DFT results

- polar orthorhombic (Pca21) Hf0.5Zr0.5O2 with Sc on 6.25% of the cation sites and compensating vacancies on 1.56% of the O sites, (001) film at 0% biaxial strain, one quasi-random Hf15Zr15Sc2O63 cell, single domain, axis 1 the long one and 3 along the polarization as counted from fluorite: r²SCAN+rVV10 clamped-ion piezoelectric constant e33 0.61 C/m², internal-strain part of the piezoelectric constant e33 -1.92 C/m², clamped-ion elastic constant C33 435 GPa